Pu₃PbTl₄O₁₂ (#229) by r²SCAN+U -> Tl 6s orbital occupancy per atom 1.8, occupied Tl 6s band centre relative to the VBM -2.99 eV, Tl 6p orbital occupancy per atom 0.4, occupied Tl 6p band centre relative to the VBM -3.02 eV, Pb 6s orbital occupancy per atom 1.7, occupied Pb 6s band centre relative to the VBM -5.84 eV